We ran r2SCAN + transition-state theory on O vacancy in low-density a-InGaZnO4 (density 4.75 g/cm³) (mean of the samples) (remark: a learned potential made the glass; not checked against measurements) and found that its log10 of the defect's diffusivity in cm²/s (charge +2, at 100 °C) is -21.5 and its log10 of the defect's diffusivity in cm²/s (charge +2, at 200 °C) is -17.2.